DFT results

Compound	Space group	System	Theory	eQV_zz/h (⁶⁷Zn) [MHz]	Voronoi atomic spin population ρ [electrons]
zincite (OZn)	-	Al–vacancy defect pair (Al(Zn)–V(Zn)), charge +1, spin 1, about Cs symmetry, nucleus: Zn with 4 O at 1.94 to 2.00 Å, 2.0 Å from the atom with the most spin, mean of 2 alike, the lower in isotropic coupling's size of 2 such	r²SCAN on HSE06 geometries	13.1	0.012
monoclinic GaInO4Zn	P2/m, #10	Al–N defect pair (Al(Ga)–N(O)), Ga and Zn ordered in rows, charge +2, spin 1/2, on the O site with 2 Ga and 2 Zn at a mean 1.99 Å, about Cs symmetry, nucleus: Zn with 3 O at 1.97 to 1.98 Å and 1 N at 2.12 Å, 2.12 Å from the atom with the most spin, mean of 2 alike	PBEsol on HSE06 geometries	16.6	0.045